| compound | case | method | remark | result |
|---|---|---|---|---|
| Sb incorporated on the As sublattice at the Al0.25Ga0.75As-on-GaAs(001) interface | 1.56×10¹⁴/cm² | DFT-HSE06 | - | energy to transfer the dopant from the GaAs interior to the interface 0.00 eV; energy to transfer the dopant from the Al0.25Ga0.75As interior to the interface -0.07 eV; partition energy in Al0.25Ga0.75As relative to GaAs 0.07 eV; shift in band alignment of Al0.25Ga0.75As with respect to GaAs 0.00 eV |
| hydrogen interstitial at the NiGe(010)/Ge(001) interface | 1.55×10¹⁴/cm² | DFT-HSE06 | another sort of site lies lower; an idealized interface; the same calculation in r2SCAN failed its lab check | E(impurity at interface) − E(impurity in bulk Ge) -1.39 eV; energy to transfer the dopant from the NiGe interior to the interface -0.46 eV; E(impurity in NiGe) − E(impurity in Ge) -0.94 eV |
| F as an interstitial at the interface of C49-TiSi2(131) on Si(111) | 1.3×10¹⁴ per cm² | DFT-r2SCAN | another sort of site lies lower; a lone dopant may differ; an idealized interface; this method failed its lab check | E(impurity at interface) − E(impurity in bulk Si) -1.50 eV; interface segregation energy relative to bulk C49-TiSi2 -3.67 eV; E_bulk(impurity in C49-TiSi2) − E_bulk(impurity in Si) 2.17 eV; dopant-induced shift of the electron Schottky barrier -0.13 eV |
| P incorporated on the N sublattice at the AlN-on-GaN(0001) interface | 0.71×10¹⁴/cm² | DFT-r2SCAN | - | energy to transfer the dopant from the GaN interior to the interface 0.00 eV; energy to transfer the dopant from the AlN interior to the interface -1.39 eV; shift in band alignment of AlN with respect to GaN -0.05 eV |
| interstitial Cu at the In0.25Ga0.75As/GaAs(001) interface | 0.78×10¹⁴/cm² | DFT-r2SCAN | - | energy to transfer the dopant from the GaAs interior to the interface -0.12 eV; energy to transfer the dopant from the In0.25Ga0.75As interior to the interface 0.09 eV |
| Al- or Ga-site Mn at the Al0.25Ga0.75As-on-GaAs(001) interface | 1.56×10¹⁴/cm² | DFT-r2SCAN | - | energy to transfer the dopant from the GaAs interior to the interface 0.02 eV; energy to transfer the dopant from the Al0.25Ga0.75As interior to the interface -0.02 eV; partition energy in Al0.25Ga0.75As relative to GaAs 0.03 eV |
| Si(111)/WSi2(110) heterointerface with In atoms occupying Si sites | 1.95×10¹⁴/cm² | DFT-r2SCAN | the contact is strongly strained; an idealized interface; this method failed its lab check | E(impurity at interface) − E(impurity in bulk Si) -0.99 eV; energy to transfer the dopant from the WSi2 interior to the interface -2.46 eV; E(impurity in WSi2) − E(impurity in Si) 1.47 eV |
| magnesium occupying the silicon site at the interface of GaP grown on (001)-oriented silicon | 1.69×10¹⁴/cm² | DFT-r2SCAN | - | E(impurity at interface) − E(impurity in bulk Si) -1.33 eV; change in the band offsets of GaP relative to Si 0.47 eV |
| Al- or Ga-site Cd at the AlAs-on-GaAs(001) interface | 1.56×10¹⁴/cm² | DFT-r2SCAN | - | energy to transfer the dopant from the GaAs interior to the interface 0.03 eV; energy to transfer the dopant from the AlAs interior to the interface -0.07 eV; partition energy in AlAs relative to GaAs 0.10 eV |
| substitutional Pt on the Co site at the CoSi2(111)/Si(111) interface, type B orientation | 1.95×10¹⁴/cm² | DFT-HSE06 | the contact is strongly strained; an idealized interface; the same calculation in r2SCAN failed its lab check | energy to transfer the dopant from the CoSi2 interior to the interface 0.50 eV |
| chlorine interstitial at the PtSi(110)/Si0.5Ge0.5(111) interface | 0.63×10¹⁴/cm² | DFT-r2SCAN | an idealized interface; this method failed its lab check | energy to transfer the dopant from the Si0.5Ge0.5 interior to the interface -2.40 eV; energy to transfer the dopant from the PtSi interior to the interface -4.94 eV |
| PtSi(001)/Si(001) interface with Sb substituted for Si | 0.84×10¹⁴/cm² | DFT-r2SCAN | the reference site may not be converged; an idealized interface; this method failed its lab check | E(impurity at interface) − E(impurity in bulk Si) -1.09 eV; energy to transfer the dopant from the PtSi interior to the interface -1.74 eV; E(impurity in PtSi) − E(impurity in Si) 0.65 eV |
| oxygen interstitial at the TiSi(001)/Si(111) interface | 0.49×10¹⁴/cm² | DFT-r2SCAN | the contact is strongly strained; an idealized interface; this method failed its lab check | E(impurity at interface) − E(impurity in bulk Si) -0.13 eV; energy to transfer the dopant from the TiSi interior to the interface -0.61 eV |
| Ge(001)/TiGe2(010) heterointerface with P atoms occupying Ge sites | 1.24×10¹⁴/cm² | DFT-r2SCAN | the contact is strongly strained; the reference site may not be converged; an idealized interface; this method failed its lab check | E(impurity at interface) − E(impurity in bulk Ge) -1.45 eV; energy to transfer the dopant from the TiGe2 interior to the interface -0.40 eV; E(impurity in TiGe2) − E(impurity in Ge) -1.04 eV |
| Al in place of Ge at the interface of NiGe(001) on Ge(001) | 1.03×10¹⁴ per cm² | DFT-HSE06 | the contact is strongly strained; this method puts another site lower; an idealized interface; the same calculation in r2SCAN failed its lab check | E(impurity at interface) − E(impurity in bulk Ge) -0.93 eV; energy to transfer the dopant from the NiGe interior to the interface -0.03 eV; E(impurity in NiGe) − E(impurity in Ge) -0.90 eV |
| Al- or In-site B at the In0.5Al0.5As-on-InP(001) interface | 1.43×10¹⁴/cm² | DFT-r2SCAN | - | energy to transfer the dopant from the InP interior to the interface -0.09 eV; energy to transfer the dopant from the In0.5Al0.5As interior to the interface -0.24 eV; partition energy in In0.5Al0.5As relative to InP 0.14 eV; shift in band alignment of In0.5Al0.5As with respect to InP 0.00 eV |